Calculated properties

1. rhombohedral Al2Mg15Ba2 in R-3m, rhombohedral: DFT-r2SCAN G-modulus 29.2 GPa, Young modulus 68.4 GPa, Poisson's ratio ν 0.17, density 2.37 g cm⁻³, K 34.7 GPa, universal anisotropy 0.06
2. cubic PtRuHfMg in F-43m, cubic: DFT-r2SCAN G-modulus 91.0 GPa, Young modulus 234 GPa, Poisson's ratio ν 0.28, density 12.8 g cm⁻³, K 179 GPa, universal anisotropy 0.01